DFT results

We ran r²SCAN on r²SCAN+rVV10 geometries on a C atom (in CH3; bonded to 3 H, and to Si of the surface) of reacted AlMe3 (split into C2H6AlCl (with Cl from the slab, with no bond to the surface) and CH3 (on Si)) on Si(111), with one Cl on each top Si atom (coverage 0.87 per nm²) (remark: other products may be lower) and found that its initial-state Bader charge of C (no core hole) is -0.86 e, its Bader charge on C in the core-hole state, including the charge of the hole is -1.47 e and its ΔN_Bader of the adsorbate (core-hole state minus ground state, overestimates charge transfer) is 0.32.
When an O atom (in HMoO3; bonded to H and Mo) of the adsorbed product of the step O-MoO2Cl* + H2O → O-MoO2(OH)* + HCl (earlier: MoO2Cl2 binds at O-H and loses Cl as HCl) on hydroxylated (-111) surface of monoclinic HfO₂ with 2.3 terminal and 2.3 bridging OH groups per nm² (adsorption density 0.76 nm⁻²) is calculated with PBEsol ΔSCF on r²SCAN+rVV10 geometries (remark: not checked against measurements; the product may have lower forms), the O 1s core-level shift (CLS) from the line of O bound to Mo in gas-phase MoO₂Cl₂ is -1.00 eV.
We ran scalar-relativistic ωB97M-V on an isolated neutral Mg–Xe atom pair (lowest-energy electronic solution found, vs. two non-interacting atoms) (remark: not checked against measurements) and found that its V(r = 1.1 Å) is 84.93 eV, its V(r = 1.2 Å) is 60.98 eV, its V(r = 1.3 Å) is 44.58 eV, its V(r = 1.4 Å) is 32.80 eV, its V(r = 1.5 Å) is 24.12 eV and its V(r = 1.6 Å) is 17.72 eV.
We ran DD-PBE0 on an intact O₂ molecule in the interstitial space of amorphous In–Ga–Zn oxide (In/Ga/Zn = 1/1/2) (site next to a void, relaxing at q = 0 to triplet O₂ with no O–metal bonds) (remark: a learned potential made the glass; not checked against measurements, and a related check on crystals missed; one site in one model) and found that its effective electron correlation energy (U) is -0.11 eV.